Computed values

| compound | space group | theory | average DOS within approximately ±0.4 eV of the Fermi level [states/eV per atom] |
|---|---|---|---|
| Y6SbAs3Se2 | C2 | revTPSS | 0.290 |
| LaY₂InN | P4/mmm, No. 123 | HSE06 | 0.330 |